Simulation summary

the Cu₂HfSe₃(110) surface [C2/m, no. 12] (7.5 Å thick) was studied in HSE06 hybrid DFT, where its theoretical smallest direct gap equals 2.135 eV.

Within HSE06 hybrid DFT, Sc₂Te₃ [P2₁/m, no. 11] is found to have a theoretical smallest direct gap of 1.018 eV.

Cs₂UO₄ [I4/mmm, no. 139] was studied in HSE06 hybrid DFT, where its theoretical smallest direct gap equals 3.885 eV.

Within HSE06 hybrid DFT, K₃NbO₂S₂ [Fmm2, no. 42] is found to have a theoretical smallest direct gap of 4.507 eV.

the CaYSe₂F(100) surface [P4/nmm, no. 129] (5.9 Å thick) was studied in HSE06 hybrid DFT (remark: doubtful: the cell's symmetry or starting geometry may have kept it from a lower structure), where its theoretical smallest direct gap equals 0.315 eV.

Within HSE06 hybrid DFT, the BiAlTe₃(010) surface [P2₁/m, no. 11] (8.3 Å thick) is found to have a theoretical smallest direct gap of 1.542 eV.

Within HSE06+D3(BJ), an isolated sheet of Ta₃CSe₃ [R-3, no. 148] (1L) (remark: doubtful) is found to have a theoretical smallest direct gap of 0.435 eV.

Within DFT (PBEsol), BaSI [C2/m, no. 12] is found to have a theoretical smallest direct gap of 1.543 eV.